Calculated properties

When Li5AsO (Pna21) is calculated with r2SCAN+rVV10, the magnetic moment is 0.00 μB/atom.